BaCrP2O7 (P-1), at 300 K
functional: r2SCAN+U
phonon thermal conductivity along the a axis: 3.5 W/(m K)
lattice thermal conductivity along the b axis: 1.1 W/(m K)
κ_lat (c axis): 1.8 W/(m K)

RuOF (P4_2/m)
functional: r2SCAN and HSE06
ω_LO,max: 758 1/cm